[r²SCAN-L] hexagonal Ca5Ir3O12 (P-62m), Se replacing O (Se_{O}) (4-fold site), 1/24 substitution: density of states within about 0.4 eV of the Fermi level = 0.576 states/eV per atom
[HSE06] orthorhombic La2RhCo3As4 (C222): density of states within about 0.4 eV of the Fermi level = 0.373 states/eV per atom, spin polarisation near the Fermi level = -6.04 %, largest spin moment on one atom = 1.843 μB
[MVS] hexagonal YbCuSb (P63/mmc), neutral Yb vacancy defect (Vac_{Yb}), cell size N_atoms = 24 (remark: doubtful): density of states within about 0.4 eV of the Fermi level = 0.343 states/eV per atom
[r2SCAN] Zr4NbZn5 (P4/mmm), neutral Zn vacancy (site 3 of 3), 40-atom cell: density of states within about 0.4 eV of the Fermi level = 0.626 states/eV per atom
[vdW-DF2] tetragonal NiCu3 (I4/mmm), neutral Cu on the Ni site (Cu_{Ni}), cell size N_atoms = 32: density of states within about 0.4 eV of the Fermi level = 0.477 states/eV per atom
[v2-sregTM] β-Nb2C, Bi replacing Nb (Bi_{Nb}), 1/18 substitution: density of states within about 0.4 eV of the Fermi level = 0.485 states/eV per atom
[MS1] cubic PtAg3 (Pm-3m), Bi replacing Pt (Bi_{Pt}), 1/8 substitution: density of states within about 0.4 eV of the Fermi level = 0.292 states/eV per atom
[HSEsol] orthorhombic Au2Ag7InSn2 (Amm2), neutral Sn vacancy defect (Vac_{Sn}) (next to 6 Ag, 2 In and 4 Sn), cell size N_atoms = 36 (remark: doubtful): density of states within about 0.4 eV of the Fermi level = 0.203 states/eV per atom
[r2SCAN] CeMnNi4 (F-43m), Y substituting for Ce, 1 in 4: density of states within about 0.4 eV of the Fermi level = 0.803 states/eV per atom, spin polarisation near the Fermi level = -48.48 %, net spin moment of the cell = 20.44 μB, largest spin moment on one atom = 4.068 μB
[r2SCAN] rhombohedral Sr2PtPd3 (R-3m), neutral Pd vacancy defect (Vac_{Pd}), cell size N_atoms = 24: density of states within about 0.4 eV of the Fermi level = 0.397 states/eV per atom
[HSE06] ZrAgZn2 (P4/mmm), neutral Zn-on-Zr antisite, 32-atom cell: density of states within about 0.4 eV of the Fermi level = 0.412 states/eV per atom
[r2SCAN] hexagonal UCo4B (P6/mmm) (remark: doubtful): density of states within about 0.4 eV of the Fermi level = 0.889 states/eV per atom, spin polarisation near the Fermi level = -53.09 %, largest spin moment on one atom = 2.362 μB
[PBEsol] monoclinic Y2NiGe6 (Pm), Hf replacing Y (Hf_{Y}) (10-fold site), 1/8 substitution: density of states within about 0.4 eV of the Fermi level = 0.262 states/eV per atom
[r²SCAN+rVV10] TaNbCo5Ni (P4/mmm), Fe substituting for Co (next to 8 Co and 4 Nb), 1 in 20: density of states within about 0.4 eV of the Fermi level = 0.499 states/eV per atom, spin polarisation near the Fermi level = -66.00 %, net spin moment of the cell = 11.52 μB, largest spin moment on one atom = 2.247 μB
[TASK] Hf3Zr2Se6Te4 (P3m1), V substituting for Zr (site 1 of 2), 1 in 6: density of states within about 0.4 eV of the Fermi level = 0.154 states/eV per atom, spin polarisation near the Fermi level = 36.92 %, net spin moment of the cell = 1.732 μB, largest spin moment on one atom = 2.194 μB
[OFR2] rhombohedral Al4Zr2C5 (R-3m), Cl replacing C (Cl_{C}) (next to 3 Al and 3 Zr), 1/20 substitution: density of states within about 0.4 eV of the Fermi level = 0.137 states/eV per atom
[HSEsol] orthorhombic Hf2TiNi4Si4 (Immm), Ag replacing Ni (Ag_{Ni}), 1/12 substitution: density of states within about 0.4 eV of the Fermi level = 0.258 states/eV per atom
[HSE06] Ti2MnFeRh2Al2 (P-4m2): density of states within about 0.4 eV of the Fermi level = 0.330 states/eV per atom, spin polarisation near the Fermi level = 14.44 %, largest spin moment on one atom = 3.703 μB
[GFN1-xTB (tight binding)] trigonal TiPtS4 (P-3m1), neutral native Pt interstitial (Pt_{i}), cell size N_atoms = 24 (remark: doubtful: it relaxed to a cell whose proportions differ from the given one's by over 8%): density of states within about 0.4 eV of the Fermi level = 1.025 states/eV per atom
[HISS] orthorhombic Si8C7Ge (Pmm2): density of states within about 0.4 eV of the Fermi level = 0.049 states/eV per atom
[LDA] cubic W6IrAl (Pm-3), Hg replacing Al (Hg_{Al}), 1/4 substitution: density of states within about 0.4 eV of the Fermi level = 0.770 states/eV per atom
[LDA] orthorhombic InAlAsSb (Pmmn): density of states within about 0.4 eV of the Fermi level = 0.394 states/eV per atom
[r2SCAN] Re6Fe6Al3Ga (Fmm2): density of states within about 0.4 eV of the Fermi level = 0.682 states/eV per atom, spin polarisation near the Fermi level = -10.48 %, largest spin moment on one atom = 2.844 μB
[HSE06] trigonal NbS (P3m1), Co replacing Nb (Co_{Nb}), 1/18 substitution: density of states within about 0.4 eV of the Fermi level = 0.429 states/eV per atom
[r²SCAN+SOC] orthorhombic Ge6Si5C (Pmm2), Al replacing Si (Al_{Si}) (site 2 of 5), 1/20 substitution: density of states within about 0.4 eV of the Fermi level = 0.087 states/eV per atom
[r2SCAN] trigonal Hf6MnAs2 (P31m), neutral Mn on the Hf site (Mn_{Hf}) (14-fold site), cell size N_atoms = 27: density of states within about 0.4 eV of the Fermi level = 0.659 states/eV per atom, spin polarisation near the Fermi level = -3.86 %, net spin moment of the cell = 5.494 μB, largest spin moment on one atom = 1.925 μB
[r2SCAN] L10 MnAl, Pd replacing Al (Pd_{Al}), 1/16 substitution: density of states within about 0.4 eV of the Fermi level = 0.550 states/eV per atom, spin polarisation near the Fermi level = -38.97 %, net spin moment of the cell = 44.96 μB, largest spin moment on one atom = 3.064 μB
[TASK] LiBa5Nb4O15 (R-3m), neutral Nb interstitial, 25-atom cell: density of states within about 0.4 eV of the Fermi level = 0.274 states/eV per atom
[HSE06] orthorhombic TiNbWO8 (Amm2) (remark: doubtful: the cell isn't fully relaxed): density of states within about 0.4 eV of the Fermi level = 0.004 states/eV per atom, largest spin moment on one atom = 0.712 μB
[LDA] La5Ge2Te (Fmmm), neutral Ge vacancy (site 1 of 2), 32-atom cell: density of states within about 0.4 eV of the Fermi level = 1.167 states/eV per atom
[OFR2] orthorhombic GeSi8C (Imm2): density of states within about 0.4 eV of the Fermi level = 0.058 states/eV per atom
[HSE06] monoclinic Hf8C3N4 (C2/m), Si replacing C (Si_{C}) (site 1 of 2), 1/6 substitution: density of states within about 0.4 eV of the Fermi level = 0.198 states/eV per atom